Simulation summary

At the HSE06 (partly with r2SCAN force constants) + T-matrix and Boltzmann transport level, interstitial Ti in diamond cubic Si (Fd-3m) (charge +1, 3 unpaired electrons, no free-carrier scattering, 1e20 defects/cm³) (remark: the same calculation in r2SCAN missed its lab check on dopants that give free carriers; leaves out scattering by the defect's spin or reorientation) shows a mean defect scattering rate of 1 THz phonons of 0.10 ns⁻¹, a mean defect scattering rate of 1.5 THz phonons of 0.56 ns⁻¹, a mean defect scattering rate of 2 THz phonons of 2.0 ns⁻¹, a mean defect scattering rate of 3 THz phonons of 14 ns⁻¹, a mean defect scattering rate of 4 THz phonons of 66 ns⁻¹ and a mean defect scattering rate of 6 THz phonons of 140 ns⁻¹.